DFT results

crystal	symmetry	case	theory	result	observed
Sc2IrNi2Pt	C2/c	[001], [010] shear strain component = +2.25%	vdW-DF-C09	density of states within about 0.4 eV of the Fermi energy 0.866 states/eV per atom	-
Ge3Si2C	P3m1	(10-10) plane strained biaxially by +2%	GFN1-xTB (tight binding)	density of states within about 0.4 eV of the Fermi energy 0.212 states/eV per atom; energy difference ΔE with respect to the unstrained lattice 6.709 meV atom⁻¹; direction-averaged in-plane stress σip (positive for tension) 2.663 GPa	-
TaO2	P2_1/c	-	PBEsol	density of states within about 0.4 eV of the Fermi energy 0.147 states/eV per atom	-
Ta4ReTe10	Cm	(001) plane strained biaxially by +1%	rVV10	density of states within about 0.4 eV of the Fermi energy 0.553 states/eV per atom; energy difference ΔE with respect to the unstrained lattice 1.338 meV atom⁻¹; direction-averaged in-plane stress σip (positive for tension) 0.792 GPa	-
CoAu3In2	Cm	-	PBEsol	density of states within about 0.4 eV of the Fermi energy 0.540 states/eV per atom; spin polarization near EF -27.07 %; largest local magnetic moment (spin contribution) 1.422 μ_B	-
Sr2Fe2O5	Pbcm	+0.8% uniaxial strain along [010]	r2SCAN+rVV10	density of states within about 0.4 eV of the Fermi energy 0.173 states/eV per atom; spin polarization near EF -65.68 %; largest local magnetic moment (spin contribution) 3.806 μ_B	unstrained Sr2Fe2O5 (Pnma): ordered moment = 4.5 μB (for Fe, 77 K)
Pd4S	P-42_1c	-	r2SCAN	density of states within about 0.4 eV of the Fermi energy 0.581 states/eV per atom	-
Hf4ZrTi3O4	Cm	-	TM	density of states within about 0.4 eV of the Fermi energy 0.341 states/eV per atom	-
CuNbMo14	Cmmm	at 2 GPa	r2SCAN	density of states within about 0.4 eV of the Fermi energy 0.623 states/eV per atom	-
FePt2	I4_1/amd	FM state	HSE06	density of states within about 0.4 eV of the Fermi energy 0.388 states/eV per atom; spin polarization near EF -29.28 %; largest local magnetic moment (spin contribution) 3.626 μ_B	-
MoCu3RuNi3	Cm	-	vdW-DF	density of states within about 0.4 eV of the Fermi energy 0.991 states/eV per atom	-
Pb3CdSe4	I4/mmm	ordered I4/mmm structure	PBEsol	density of states within about 0.4 eV of the Fermi energy 0.098 states/eV per atom; relative energy E_rel (reference: P4/mmm ordering) 1.682 meV atom⁻¹	-